DFT results

[r2SCAN+U] NiMoO₃ (#6): volume = 11 Å³ per atom